Computed values

α-cristobalite SiO₂(101) surface with 4.9 single silanol groups per nm², band of the O-H stretch of OH bonded to Zr (the highest in wavenumber of 3 such; one mode per cell) at the reacting site before the step Zr-O-H* + HfCl4 → Zr-O-HfCl3* + HCl (earlier: ZrCl4 binds at O-H and loses Cl as HCl, then H2O replaces the grafted group's Cl with OH, releasing HCl (three times)), in-plane cell area of 1.6 nm² | DFT-PBEsol (remark: not checked against measurements) | out-of-plane IR intensity per cell 140 km/mol
Si(100)-(2×1), with one H on each dimer atom, band of the B-B stretch of BH2 bonded to B (mixed with the skeletal bend at Si bonded to B and three Si; one mode per cell) at the reacting site after the step Si-H* + B2H6 → Si-B2H5* + H2, 1.2 nm² cell | rev-vdW-DF2 (remark: not checked against measurements; the product may have lower forms) | out-of-plane IR intensity per cell 0.5 km/mol
β-Si₃N₄(0001) with NH₂ and NH coverages of 6.0 and 6.0 nm⁻², band of the rock of NH2 bonded to Si (the highest in wavenumber of 3 such; one mode per cell) at the reacting site after the step N-H* + Hf(NEtMe)4 → N-Hf(NEtMe)3* + HNEtMe, in-plane cell area of 1.5 nm² | r²SCAN+rVV10 (remark: not checked against measurements; the product may have lower forms) | out-of-plane IR intensity per cell 8.1 km/mol